Calculated properties

A substitutional As impurity at the Ge site in lithium niobate-type zinc metagermanate (1-in-8 replacement) was studied in PBEsol, where its substitutional energy equals 2.53 eV. Within r²SCAN, a substitutional Zr impurity at the Nb site (12-fold site) in Nb5Se4 in I4/m (1-in-15 replacement) is found to have a substitutional energy of -0.33 eV. A substitutional Sn impurity at the Sb site in Mn2Ni9Sb in P4/mmm (1-in-4 replacement) was studied in PBEsol, where its substitutional energy equals -0.13 eV. A substitutional Hf impurity at the Zr site in In3Zn3Zr2 in Pmmm (1-in-8 replacement) was studied in HSE06, where its substitutional energy equals 0.55 eV. Sb substituting for Se (next to 1 Si and 1 Sn) in SnGe2SiSe8 in P2 (1 in 16) was studied in PBEsol, where its substitutional energy equals 1.45 eV. Within HSE06, Ta substituting for Nb in TiNbCo4Al2 in P-4m2 (1 in 4) is found to have a substitutional energy of -0.17 eV. Within r²SCAN, V substituting for Ca in titanite-type CaGe2O5 in C2/c (1 in 4) is found to have a substitutional energy of 3.46 eV. Within PET-OMAD-S (machine-learned potential), a substitutional As impurity at the Si site (site 2 of 4) in HfMo3Si8Ti4 in Pmm2 (1-in-16 replacement) is found to have a substitutional energy of 0.18 eV. Within PBEsol, a substitutional Cd impurity at the Ag site in AgBa4In in P4/mmm (1-in-4 replacement) is found to have a substitutional energy of -0.28 eV. A substitutional S impurity at the O site (4-fold site) in silver potassium carbonate in Ibca (1-in-12 replacement) was studied in HSE06, where its substitutional energy equals 2.13 eV. Within r²SCAN, a substitutional Sc impurity at the Y site in LaSSeY in R3m (1-in-7 replacement) is found to have a substitutional energy of 0.57 eV. A substitutional Ni impurity at the Pt site in Ge4Pd2Pt in R-3m (1-in-4 replacement) was studied in BEEF-vdW (remark: doubtful: it includes the strain energy of another functional's geometry), where its substitutional energy equals 0.61 eV.